DFT results

1. BaSr3Ca2O6 (space group C2/m, no. 12): GGA-PBEsol (remark: doubtful: the cell and its end members may not have kept one structure) energy of mixing from SrCaO2 and BaSrO2 in the P4/mmm structure 2.173 meV/atom